Computed values

- lutetium chromium iron silicide (Lu<sub>2</sub>CrFeSi<sub>4</sub>) (space group No. 38), ISPIN = 1: DFT-r2SCAN theoretical electronic band gap 0.0 eV
- barium hafnium oxide (Ba<sub>3</sub>Hf<sub>2</sub>O<sub>7</sub>) (space group No. 65): HSE06+D3 volume 15 A^3/atom